[r2SCAN on HSE06 geometries] wurtzite GaN [P6₃mc, hexagonal], Au interstitial (Auᵢ), charge +2, spin 1/2, about Cs symmetry, nucleus: N with 4 Ga at 1.92 to 1.95 Å, 2.91 Å from the atom with the most spin, mean of 2 alike (remark: in a test radical the isotropic part was over 25% off the all-electron value): ¹⁴N isotropic hyperfine coupling constant = 4.45 MHz, nitrogen-14 anisotropic hyperfine parameter (A∥ − a)/2 = 2.02 MHz
[DD-PBE0 on HSE06 geometries] wurtzite AlN [P63mc], Ca on Al's site next to Zn on Al's site, charge 0, spin 1, about C1 symmetry, nucleus: N with 3 Al at 1.90 to 1.94 Å and 1 Ca at 2.23 Å, with the most spin: ¹⁴N isotropic hyperfine coupling constant = 11.1 MHz, nitrogen-14 anisotropic hyperfine parameter (A∥ − a)/2 = 17.8 MHz, e²Qq/h (¹⁴N) = 5.16 MHz, Voronoi spin population of the atom = 0.748 electrons
[r2SCAN on HSE06 geometries] β-Si₃N₄ [P6₃/m, hexagonal], Cd on the Si site (Cd_Si), charge 0, spin 1, about Cs symmetry, nucleus: N with 2 Si at 1.71 Å and 1 Cd at 2.13 Å, 3.22 Å from the atom with the most spin (remark: in a test radical the isotropic part was over 25% off the all-electron value): ¹⁴N isotropic hyperfine coupling constant = 16.5 MHz, nitrogen-14 anisotropic hyperfine parameter (A∥ − a)/2 = 13.5 MHz
[PBEsol on HSE06 geometries] h-BN, C on the N site complexed with Mg on the B site (C_N–Mg_B), at the measured lattice, charge +1, spin 1/2, about Cs symmetry, nucleus: N with 3 B at 1.44 to 1.45 Å, 2.45 Å from the atom with the most spin, mean of 2 alike, the lower in isotropic coupling's size of 2 such: ¹⁴N isotropic hyperfine coupling constant = 4.53 MHz, nitrogen-14 anisotropic hyperfine parameter (A∥ − a)/2 = 1.88 MHz, e²Qq/h (¹⁴N) = -0.12 MHz, Voronoi spin population of the atom = 0.030 electrons